Simulation summary

According to LAK on r2SCAN geometries, an H atom (neighbours In at 1.93 Å (which has 5 O), In at 2.04 Å (5 O); nearest O at 2.60 and 2.78 Å) at interstitial H (charge -1; as H on metal; nearest metals In at 1.9 Å, In at 2.0 Å, In at 3.6 Å, In at 3.7 Å and In at 3.7 Å) in amorphous InGaZnO4 of low density (5.53 g/cm³) (remark: such values missed their lab check, which had only other elements; a learned potential made the glass; usually not the lowest form at this charge; the sign means little, as η is near 1) has a quadrupole coupling C_Q of ²H of -0.030 MHz and a field-gradient asymmetry η of 0.99.